DFT results

rutile SnO2 in P42/mnm, Ga on Sn's site next to Nb on Sn's site, charge +1, spin 1/2, about Cs symmetry, nucleus: Sn with 6 O at 2.06 to 2.07 Å, 4.67 Å from the atom with the most spin
functional: HSE06
remark: the isotropic part lacks core polarization
smallest-magnitude principal value of the ¹¹⁹Sn hyperfine tensor: 12.6 MHz
¹¹⁹Sn HFC tensor principal value (second largest in magnitude): 12.7 MHz
largest-magnitude principal value of the ¹¹⁹Sn hyperfine tensor: 13.8 MHz